[HSE06 hybrid DFT] CuAlTiSe4 (I-4): strong-absorption onset (α = 10 μm⁻¹) = 2.458 eV, R at 589 nm = 27.03 %, real part of the complex refractive index at 589 nm = 3.166, imaginary refractive index (589 nm) = 0.001, real part of the complex refractive index at 193 nm = 2.228, imaginary refractive index (193 nm) = 1.571
[HLE17] Sb2STe2 (P2/m): strong-absorption onset (α = 10 μm⁻¹) = 1.107 eV, R at 589 nm = 60.97 %, real part of the complex refractive index at 589 nm = 5.179, imaginary refractive index (589 nm) = 3.859, real part of the complex refractive index at 193 nm = 1.146, imaginary refractive index (193 nm) = 1.414
[GW (G₀W₀@r2SCAN)] KVBr6 (F-43m): strong-absorption onset (α = 10 μm⁻¹) = 2.275 eV, R at 589 nm = 27.69 %, real part of the complex refractive index at 589 nm = 3.208, imaginary refractive index (589 nm) = 0.199, real part of the complex refractive index at 193 nm = 1.855, imaginary refractive index (193 nm) = 1.026
[r2SCAN meta-GGA] FrRbK2Cl4 (P2/m): strong-absorption onset (α = 10 μm⁻¹) = 6.327 eV, R at 589 nm = 5.371 %, real part of the complex refractive index at 589 nm = 1.603, imaginary refractive index (589 nm) = 0.000, real part of the complex refractive index at 193 nm = 1.954, imaginary refractive index (193 nm) = 0.179
[r2SCAN meta-GGA] WO3 (tungstic oxide) (P6_322), keeping the TeO3 lattice: strong-absorption onset (α = 10 μm⁻¹) = 2.486 eV, R at 589 nm = 29.46 %, real part of the complex refractive index at 589 nm = 3.374, imaginary refractive index (589 nm) = 0.013, real part of the complex refractive index at 193 nm = 0.965, imaginary refractive index (193 nm) = 1.772 [expt.: unstrained WO3 (P21/c): refractive index = 2.3]
[r2SCAN meta-GGA] Zn2AlBiO6 (R3): strong-absorption onset (α = 10 μm⁻¹) = 2.398 eV, R at 589 nm = 20.42 %, real part of the complex refractive index at 589 nm = 2.614, imaginary refractive index (589 nm) = 0.279, real part of the complex refractive index at 193 nm = 2.058, imaginary refractive index (193 nm) = 0.655
[r2SCAN meta-GGA] BaAgAlF6 (P312), at 3 GPa: strong-absorption onset (α = 10 μm⁻¹) = 6.868 eV, R at 589 nm = 3.978 %, real part of the complex refractive index at 589 nm = 1.498, imaginary refractive index (589 nm) = 0.000, real part of the complex refractive index at 193 nm = 1.690, imaginary refractive index (193 nm) = 0.047
[HSE06 hybrid DFT] PbSiO3 (lead(II) metasilicate) (Pmmn), keeping the PbCO3 lattice: strong-absorption onset (α = 10 μm⁻¹) = 4.896 eV, R at 589 nm = 13.70 %, real part of the complex refractive index at 589 nm = 2.175, imaginary refractive index (589 nm) = 0.000, real part of the complex refractive index at 193 nm = 2.645, imaginary refractive index (193 nm) = 0.887 [expt.: unstrained PbSiO3 (phase not stated): refractive index = 2.01]
[rev-vdW-DF2] Ga5H9 (I4mm), at 0.5 GPa: strong-absorption onset (α = 10 μm⁻¹) = 2.587 eV, R at 589 nm = 20.85 %, real part of the complex refractive index at 589 nm = 2.680, imaginary refractive index (589 nm) = 0.022, real part of the complex refractive index at 193 nm = 1.828, imaginary refractive index (193 nm) = 1.562
[DFT (PBEsol)] In3Ga5P5As3 (Pmm2): strong-absorption onset (α = 10 μm⁻¹) = 1.933 eV, R at 589 nm = 39.82 %, real part of the complex refractive index at 589 nm = 4.294, imaginary refractive index (589 nm) = 0.718, imaginary refractive index (193 nm) = 2.608
[r2SCAN meta-GGA] B4BiAsSb2 (Amm2), biaxial ε_∥ = +0.8%, (001) plane: strong-absorption onset (α = 10 μm⁻¹) = 2.593 eV, R at 589 nm = 35.04 %, real part of the complex refractive index at 589 nm = 3.899, imaginary refractive index (589 nm) = 0.090, real part of the complex refractive index at 193 nm = 1.760, imaginary refractive index (193 nm) = 3.240
[DFT (PBEsol)] CdZn3O4 (R-3m), -1% biaxial strain in the (0001) plane: strong-absorption onset (α = 10 μm⁻¹) = 2.537 eV, R at 589 nm = 21.16 %, real part of the complex refractive index at 589 nm = 2.663, imaginary refractive index (589 nm) = 0.305, real part of the complex refractive index at 193 nm = 2.207, imaginary refractive index (193 nm) = 0.831